When the (110) surface of Zr4CoPt (space group P4/mcc) (9.1 Å film) is calculated with DFT-PBEsol, the density of states within about 0.2 eV of the Fermi level is 1.112 states/eV per atom.